MACE-MPA-0 (machine-learned potential) predicts that Ti₃Fe₃Ir₃In₂Ga (space group Imm2, orthorhombic) has a K_0 of 162 GPa.
PBEsol predicts that InNiSn (space group P4/nmm, tetragonal) has a K_0 of 88 GPa.
PET-OMat-S (machine-learned potential) predicts that Ti4AgInN2 (space group P-6m2) has a K_0 of 131 GPa.
PET-MAD-S 1.6 (machine-learned potential) predicts that Ta2Al3Pb (space group Fmmm) has a K_0 of 92 GPa.
LDA gives CaPbTe2 (space group P4/mmm) a K_0 of 49 GPa.
PBEsol predicts that Cs₃LaSc₂S₆ (space group Cm, monoclinic) has a K_0 of 45 GPa.
HSE06 predicts that SrPbCu2Sb2 (space group P-3m1) has a K_0 of 53 GPa.
PET-OMAD-S (machine-learned potential) gives KInO₂ (space group P6₃/mmc, hexagonal) a K_0 of 92 GPa.
PET-MAD-S 1.6 (machine-learned potential) predicts that SnSi₁₁ (space group P3m1, trigonal) has a K_0 of 82 GPa.
PET-OMAD-S (machine-learned potential) predicts that In₃GaPAs₃ (space group R3m, rhombohedral) has a K_0 of 58 GPa.
MACE-MPA-0 (machine-learned potential) predicts that HfMnAu₄ (space group P4/mmm, tetragonal) has a K_0 of 151 GPa.
PBEsol predicts that YRh₃P (space group I4mm, tetragonal) has a K_0 of 188 GPa.
PET-OMAD-S (machine-learned potential) predicts that Nb₆IrRh (space group Pm3̄, cubic) has a K_0 of 194 GPa.
PET-OMat-S (machine-learned potential) predicts that LaAu₂Ga₂ (space group I4/mmm, tetragonal) has a K_0 of 83 GPa.
optB88-vdW predicts that Rb₂SrCdCl₆ (space group Fm3̄m, cubic) has a K_0 of 29 GPa.
HSE06 predicts that NiLi3 (space group P4/mmm) (remark: doubtful: it relaxed to a cell whose proportions differ from the given one's by over 8%) has a K_0 of 27 GPa.